Calculated properties

Within PBEsol, Cu₂ZrP₂ (P3̄m1, #164) is found to have a density of states within about 0.2 eV of the Fermi energy of 0.145 states/eV per atom, an arithmetic mean of the Voigt and Reuss shear moduli of 63.31 GPa, a Young's modulus (Voigt–Reuss–Hill average) of 165.9 GPa, an elastic constant C11 of 256.5 GPa, an elastic constant C12 of 91.10 GPa and an elastic constant C13 of 92.65 GPa.

Ca2AuCuP2 (P-6m2) was studied in LAK, where its density of states within about 0.2 eV of the Fermi energy equals 0.144 states/eV per atom.

Within SCAN, ordered Sn₀.₅Ge₀.₅ (P3m1, #156) (at 4.5 GPa) is found to have a density of states within about 0.2 eV of the Fermi energy of 0.133 states/eV per atom.

ScNbMoGa (P4mm, #99) (+0.5% biaxial strain in the (110) plane) was studied in PBEsol, where its density of states within about 0.2 eV of the Fermi energy equals 0.689 states/eV per atom, its average Fermi velocity equals 3.119 10⁵ m/s, its energy relative to the unstrained structure equals 0.555 meV/atom and its half-trace of the in-plane stress tensor (compression negative) equals 1.021 GPa.

Within r²SCAN+SOC, SrAuIn2Ge (I4mm) (+1% uniaxial strain along [110], other dimensions held) is found to have a density of states within about 0.2 eV of the Fermi energy of 0.240 states/eV per atom, an energy relative to the unstrained structure of 0.750 meV/atom and an applied uniaxial stress (σ > 0 for tension) of 0.957 GPa.

InAlSe₂Te (Cm, #8) (-1.6% biaxial strain in the (001) plane) was studied in LDA, where its density of states within about 0.2 eV of the Fermi energy equals 0.127 states/eV per atom.

Within r2SCAN, MgTaIr2 (P4/mmm) is found to have a density of states within about 0.2 eV of the Fermi energy of 0.514 states/eV per atom, an average Fermi velocity of 6.140 10⁵ m/s, a direction-averaged Drude plasma frequency of 6.430 eV, a Drude ħω_p (ab-plane component) of 5.658 eV, a Drude plasma energy ħω_p along the c axis of 7.747 eV and a direction-averaged resistivity scaling figure of merit (ρ0λ) of 8.886 10⁻¹⁶ Ω m².

MoGeO2 (C2/m) (-2% biaxial strain in the (010) plane) was studied in MGGAC, where its density of states within about 0.2 eV of the Fermi energy equals 0.331 states/eV per atom and its average Fermi velocity equals 6.553 10⁵ m/s.

AlBNAs (Pmm2, #25) was studied in LDA, where its density of states within about 0.2 eV of the Fermi energy equals 0.202 states/eV per atom and its average Fermi velocity equals 8.034 10⁵ m/s.

Within r²SCAN+SOC, Ti₂PtN (R3̄m, #166) is found to have a density of states within about 0.2 eV of the Fermi energy of 0.546 states/eV per atom and an average Fermi velocity of 3.563 10⁵ m/s.

MnRuAuAl (F4̄3m, #216) was studied in LDA, where its density of states within about 0.2 eV of the Fermi energy equals 0.573 states/eV per atom, its average Fermi velocity equals 4.012 10⁵ m/s, its DOS spin polarization near EF equals -21.60 % and its largest single-site spin moment (m_max) equals 3.558 μ_B.

Within SOGGA11, ordered PbSi₀.₅Ge₁.₅ (Imm2, #44) is found to have a density of states within about 0.2 eV of the Fermi energy of 0.311 states/eV per atom.